Computed values

PBEsol predicts that the band of the Si-O stretch of OH bonded to Si (mixed with the bend of CH bonded to two C and Hf; motion of the slab's own bonds; the lower in wavenumber of 2 such; 2 modes per cell) at the reacting site after the step O-H* + HfCp(NMe2)3 → O-Hf(C5H5)(NMe2)2* + HNMe2 on alpha-cristobalite SiO2 (101) surface carrying 4.9 × 10¹⁴ single silanols/cm² (1.6 nm² supercell) (remark: the product may have lower forms) has a mean bond distance of the stretching bonds of 1.639 Å. r²SCAN+rVV10 predicts that the band of the symmetric C-H stretch of CH3 bonded to C (4 modes per cell) at the reacting site after the step Hf(NEtMe)4 → Hf(NEtMe)3* + NEtMe* on p(2×2) buckled-dimer reconstruction of clean Si(100) (1.2 nm² supercell) (remark: the product may have lower forms) has a mean bond distance of the stretching bonds of 1.094 Å and a Cartesian interatomic force constant along the bond of 29.5 eV/Å².